{"formula": "Pt5Se6Te4", "sg": "P3m1", "xc": "optB86b-vdW", "density of states within about 0.4 eV of the Fermi level [states/eV per atom]": 0.347}